We ran PET-OMAD-S (machine-learned potential) on Cu2InSeS2 [Cc] and found that its K0 is 74 GPa.
We ran PET-OMat-S (machine-learned potential) on potassium pentafluoromanganate(III) [#123] (remark: not the ground state) and found that its softest optical mode frequency at q = 0 (negative if unstable) is 34.77 cm^-1.
When HfTi2PdNi3P4 [#6] (+2% equibiaxial strain in (001)) is calculated with AM05, the calculated electronic band gap is 0.00 eV.
We ran Stillinger-Weber (force field) on CdHg5S5Se [#156] and found that its cell volume per atom is 25.6 A^3/atom.
We ran HSE06 on Ga7P5Sb2 [#160] and found that its calculated electronic band gap is 0.46 eV.
When C7H5P [#7] is calculated with HSE06+BSE (remark: doubtful: the cell may not be fully relaxed), the lowest direct exciton binding energy is 1.652 eV.
When ordered RbMg0.5Cd0.5F3 [#225] is calculated with PBEsol+D3 (remark: doubtful), the harmonic mean of the directional hole effective masses is 2.551 mₑ.
We ran HSE06+D3 on WMo2Se6 [P-6m2] (-1.5% biaxial strain in the (0001) plane) and found that its calculated Eg (direct) is 2.029 eV, its strain energy Es is 7.290 meV/atom and its ⟨σ∥⟩ (tension positive) is -3.737 GPa.
We ran HISS on the U-Cu-Bi compound UCuBi2 [#129] (remark: not the ground state) and found that its calculated electronic band gap is 0.00 eV.
When ordered K1.5Rb1.5H2Cl [#5] is calculated with vdW-DF2, the E_form is -0.96 eV per atom.
We ran PBEsol on Ga7As4Sb3 [#146] and found that its cell volume per atom is 25.0 A^3/atom.
When BaPdRhGe2 [F222] is calculated with optPBE-vdW, the calculated electronic band gap is 0.00 eV.
When C10H8Br2F2N2Pd [P-1] (at 0.5 GPa) is calculated with HSEsol (remark: doubtful), the harmonic mean of the directional hole effective masses is 1.886 mₑ.
We ran GAM on Nb4P5 [I4/m] and found that its calculated electronic band gap is 0.00 eV.
When the Nb-Ni compound NbNi2 [#71] is calculated with SOGGA, the E_form is -0.26 eV per atom.
We ran r2SCAN+rVV10 on Sn7S5Se2 [#12] and found that its E_form is -0.47 eV per atom.